First-principles data

Within DD-PBE0 on HSE06 geometries, Ir replacing Zr (IrZr) in monoclinic ZrO2 (charge -2, spin 1/2, about C1 symmetry, nucleus: Zr with 7 O at 2.05 to 2.22 Å, 3.58 Å from the atom with the most spin) (remark: hardly checked against measurements for such a metal; this charge is never the stable one; the isotropic part is numerically unsure by about 3 MHz; the isotropic part lacks core polarization) is found to have an isotropic component of the ⁹¹Zr hyperfine tensor of -5.09 MHz.
Within HSE06, a vacancy–Sr defect pair (VO–SrHf) in ordered Hf0.5Zr0.5O2 (Pc) (polar orthorhombic phase, Hf and Zr in alternate (001) planes, charge -1, spin 1/2, on the O site with 2 Hf and 1 Zr at a mean 2.11 Å, about C1 symmetry, nucleus: Zr with 6 O at 2.03 to 2.24 Å, with the most spin) (remark: the isotropic part is numerically unsure by about 3 MHz; the isotropic part lacks core polarization) is found to have an isotropic component of the ⁹¹Zr hyperfine tensor of -107 MHz.